We ran harmonic transition-state theory on rev-vdW-DF2 on CF3C(O)CO(a) → CC(CF3)O(a) + O(a) on the Ir(100) facet (remark: this method missed its lab check on barriers) and found that its log10 k_fwd (s⁻¹) at 200 °C is 3.2, its log10 k_fwd (s⁻¹) at 300 °C is 4.9, its log10 k_fwd (s⁻¹) at 400 °C is 6.0 and its common logarithm of the rate constant of the back reaction in s⁻¹ per site, at 300 °C and unit coverages is 4.6.
When Zn_6 on single-layer MoS2 (lowest-energy non-flat-lying structure) is calculated with r2SCAN+rVV10, the shortest Zn-Zn bond length in the cluster is 2.54 Å, the shortest bond length to surface S is 2.82 Å, the net Bader charge of the cluster is 0.56 e, the sum of the Hirshfeld spin moments of the cluster atoms is 0.0 μB and the cluster adhesion energy referenced to the unrelaxed gas-phase cluster in its supported shape (positive means bound) is 1.33 eV.
We ran CCSD(T)//ωB97X-D3(BJ) on the gas-phase dissociative ionization e⁻ + c-C4H3F5 → C4H2F5 (SMILES FC1[CH]C(F)(F)C1(F)F) + H⁺ + 2 e⁻ (parent molecule: 1,1,2,2,3-pentafluorocyclobutane) and found that its minimum energy thermochemically required for the reaction at 0 K is 18.02 eV.
When InAs (F-43m) with N on 3.12% of the As sites (5.6×10²⁰ cm⁻³) (periodic array of neutral dopants, at the undoped r2SCAN+rVV10 lattice, no spin-orbit coupling) is calculated with r²SCAN (remark: not checked against measurements; the doped cell's gap is inverted; the doped cell is a semimetal), the ΔE_C on doping, lowest sublevel of the split edge is -0.304 eV, the spectral weight of the lowest CBM-derived level is 84 %, the conduction band edge shift ΔE_c on doping (second-lowest split level) is 0.886 eV and the Bloch spectral weight of the next-to-lowest level of the split CB edge is 11 %.